First-principles data

- Tl3InV2F9 (C2/m): r2SCAN+U largest on-site spin moment (sphere-integrated) 1.86 μ_B
- Al2PtIrLa (No. 129): DFT-r2SCAN bare Drude plasma energy 3.92 eV, smallest principal Drude plasma energy ħω_p 3.22 eV, lowest plasmon energy 14.32 eV, negative of the ratio of the real to the imaginary part of the permittivity at 633 nm 0.11, solar absorptivity of the opaque material 43 %, visible light transmission (VLT) through a 10 nm film 26 %
- PdY2Ge3 (No. 191): DFT-r2SCAN plasma frequency 3.28 eV, Fermi velocity vF (rms) 5.10 ×10⁵ m/s, electrical resistivity times electron MFP 24.5 ×10⁻¹⁶ Ω m², minimum plasma energy ħω_p 3.28 eV, max. plasma freq. 3.29 eV, best-axis ρλ 23.8 ×10⁻¹⁶ Ω m²
- Au4Mg2Ba3 (No. 12): DFT-r2SCAN C11 37.2 GPa, C12 36.0 GPa, C13 29.2 GPa, C22 60.2 GPa, C23 27.8 GPa, C33 62.4 GPa
- Y5Rh2Ag (I4/mcm): DFT-r2SCAN formation enthalpy -0.57 eV per atom
- AgCuRb2H4 (No. 70): DFT-r2SCAN 4p orbital population per Rb atom (occupied states) 6.0, mean energy of the filled rubidium 4p states measured from the valence band edge -11.94 eV, 3d orbital population per Cu atom (occupied states) 9.8, mean energy of the filled copper 3d states measured from the valence band edge -1.89 eV, 4d orbital population per Ag atom (occupied states) 9.8, mean energy of the filled silver 4d states measured from the valence band edge -4.20 eV
- PtPd4Fe4 (No. 139): DFT-r2SCAN Fe-projected spin moment magnitude from a calculation with spin-orbit coupling 3.30 μ_B, Pd-projected spin moment magnitude from a calculation with spin-orbit coupling 0.38 μ_B, Pt-projected spin moment magnitude from a calculation with spin-orbit coupling 0.44 μ_B, net spin magnetic moment including spin–orbit interaction 14.69 μB per formula unit
- Pt3Ca2Ge2 (No. 12): DFT-r2SCAN average net Bader charge per Ca atom 1.40 e, average net Bader charge per Pt atom -0.97 e, average net Bader charge per Ge atom 0.06 e